{"compound": "Ta5CN4", "space_group": "P-6m2", "system": "fluorine-on-nitrogen substitution (site 2 of 2), site fraction 1/16", "method": "PET-MAD-S 1.6 (machine-learned potential)", "substitution energy [eV]": 1.92}
{"compound": "B2NP", "space_group": "Pmn21", "method": "HSE06", "formation energy [eV/atom]": -0.35}
{"compound": "cubic perovskite BaMoO3", "space_group": "Pm-3m", "method": "PBEsol+SOC", "density of states within about 0.4 eV of the Fermi level [states/eV per atom]": 0.409}
{"compound": "Ag3Sn(10-10)", "space_group": "P63/mmc", "system": "thickness t = 10.3 Å", "method": "HSE06", "work function [eV]": 4.28}
{"compound": "ordered In0.6Ga0.4P", "space_group": "I-4m2", "method": "PBEsol", "remark": "doubtful: it relaxed to a cell whose proportions differ from the given one's by over 8%", "volume [Å³/atom]": 23.2}
{"compound": "AuI", "space_group": "C2/m", "system": "sheet, 4 layers", "method": "r2SCAN+D3(BJ)", "electron affinity [eV]": 3.29}
{"compound": "ScHfIrCu", "space_group": "F-43m", "system": "titanium-on-hafnium substitution, site fraction 1/8", "method": "r2SCAN+SOC", "density of states within about 0.4 eV of the Fermi level [states/eV per atom]": 0.605}
{"compound": "InGa5P3Sb3", "space_group": "P1", "system": "neutral antimony on the gallium site (site 5 of 5), 24-atom host supercell", "method": "HSE06", "calculated gap between filled and empty levels [eV]": 0.000}
{"compound": "Ir2CoZn(11-20)", "space_group": "R3m", "system": "thickness t = 5.4 Å", "method": "HSE06", "calculated band gap [eV]": 0.00}
{"compound": "RbKCdO2", "space_group": "I4mm", "system": "(100) surface, 8.0 Å film", "method": "LDA", "remark": "doubtful: it includes the strain energy of another functional's geometry", "surface energy [J/m2]": 0.44}
{"compound": "La2Ni3IrGe4", "space_group": "Cmm2", "system": "indium-on-germanium substitution (next to 2 Ir and 2 Ni), site fraction 1/12", "method": "MACE-MPA-0 (machine-learned potential)", "substitution energy [eV]": 0.79}
{"compound": "Zr3Pd4P4", "space_group": "Immm", "system": "tellurium-on-phosphorus substitution (8-fold site), site fraction 1/12", "method": "PET-MAD-S 1.6 (machine-learned potential)", "substitution energy [eV]": 1.27}
{"compound": "Pd2CuAl4", "space_group": "P4/mmm", "system": "tin-on-aluminum substitution, site fraction 1/16", "method": "PET-OMAD-S (machine-learned potential)", "substitution energy [eV]": 0.79}
{"compound": "Sr2CuO2ClBr", "space_group": "I4mm", "method": "PBEsol", "calculated band gap [eV]": 0.00}
{"compound": "Ru5AuGa6", "space_group": "Immm", "system": "(001) surface, 19.1 Å film", "method": "TM", "remark": "doubtful: it includes the strain energy of another functional's geometry", "surface energy [J/m2]": 2.25}
{"compound": "Sc6RuCo", "space_group": "I4/mmm", "system": "(100) surface, 6.7 Å film", "method": "PBEsol", "surface energy [J/m2]": 1.39}